Nb2C (Pbcn)
functional: PBE
calculated VBM–CBM gap: 0.00 eV
expt.: NbC0.5 (alloy, orthorhombic): band gap 0 eV (a metal, no gap)